Computed values

We ran r²SCAN on BaPt2Cu2Au [Cccm] and found that its mean bond length at the Cu site for 8-fold coordination is 2.708 angstrom.